Calculated properties

[GGA-PBEsol] Mn3IrN (No. 221) (remark: doubtful): near-Fermi-level density of states (DOS, window half-width ≈ 0.2 eV) = 1.280 states/eV per atom
[GGA-PBE] In2CO (P-6m2): atomic volume = 15.8 Å3/atom